First-principles data

We ran ωB97M-V/SMD//B3LYP-D4 on F⁻-mediated Si–Si scission of SiF3-Si(SiH3)(GeH3)2 (a cluster representing SiGe) in aqueous medium (3 further explicit waters, etchant at 1 mol/L, associative path) (remark: this method missed its lab check; in ωB97M-V/SMD it lies below a neighboring minimum, so is no barrier from that side) and found that its Gibbs energy of the fourth transition state relative to the separated reactants (H transfer, 25 °C) is 0.9 kJ/mol.
We ran r2SCAN-D4/SMD//B3LYP-D4 on Si–O bond cleavage in SiF3-OSi(OH)3 (a cluster model of SiO2) by H3PO4 in aqueous solution (4 further explicit waters, etchant at 1 mol/L, associative path) (remark: this method missed its lab check; in ωB97M-V/SMD it lies below a neighboring minimum, so is no barrier from that side) and found that its Gibbs energy of the fourth transition state relative to the separated reactants (H transfer, 25 °C) is 25.2 kJ/mol.
We ran PBE0-D3(BJ)/SMD//B3LYP-D4 on the aqueous reaction SiF3-NHSi(NH2)3 + HF + H3O⁺ (Si–N cleavage, silicon nitride cluster model) (3 further explicit waters, etchant at 1 mol/L, its parts already together, associative path) (remark: this method missed its lab check; in ωB97M-V/SMD it lies below a neighboring minimum, so is no barrier from that side) and found that its Gibbs energy of the fourth transition state relative to the separated reactants (H transfer, 25 °C) is -84.6 kJ/mol.
When the aqueous cleavage of the Si-N bond of SiF3-NHSi(OH)3 (a cluster model of silicon nitride) by water (3 further explicit waters, in pure water, associative path) is calculated with ωB97M-V/SMD//B3LYP-D4 (remark: this method missed its lab check; no saddle was found, so a constrained structure stands in for it), the Gibbs energy of the fourth transition state relative to the separated reactants (Si-N breaks, 25 °C) is -11.2 kJ/mol.
We ran LC-ωPBE-D3(BJ)/SMD//B3LYP-D4 on HF2⁻-mediated Si–N bond breaking in the SiF3-NHSiF3 cluster model of silicon nitride in water (3 further explicit waters, etchant at 1 mol/L, associative path) (remark: this method missed its lab check) and found that its Gibbs energy of the fourth transition state relative to the separated reactants (2 H transfers, 25 °C) is -13.0 kJ/mol, its Gibbs energy of the fifth transition state relative to the separated reactants (H transfer, 25 °C) is -41.6 kJ/mol, its Gibbs energy of the fifth intermediate relative to the separated reactants (adduct, 25 °C) is -46.1 kJ/mol, its Gibbs energy of the sixth transition state relative to the separated reactants (Si-N breaks, 25 °C) is -35.8 kJ/mol and its Gibbs energy of the product complex relative to the separated reactants (25 °C) is -83.1 kJ/mol.
When the aqueous cleavage of the Si-O bond of SiF3-OGa(OH)2(H2O) (a cluster model of a silicate of Ga) by acid hydrolysis with H3O⁺ (3 further explicit waters, etchant at 1 mol/L, associative path) is calculated with PBE0-D3(BJ)/SMD//B3LYP-D4 (remark: this method missed its lab check; includes the metal's uptake of water; the metal may hold too few waters; forms with a further bridge, which can be much lower, were left out), the Gibbs energy of the fourth transition state relative to the separated reactants (Si-O breaks and H transfer, 25 °C) is 29.6 kJ/mol and the Gibbs energy of the product complex relative to the separated reactants (25 °C) is 0.5 kJ/mol.